Formula  Space group  Case  Theory  Mean distance from Si to 2 O neighbours (for the defect's Si) [Å]
o-HfO₂  Pca2₁  tantalum-on-hafnium substitution adjacent to a silicon-on-hafnium substitution (Ta_Hf–Si_Hf), charge -1, C1 symmetry  PBEsol at r²SCAN's lattice  1.794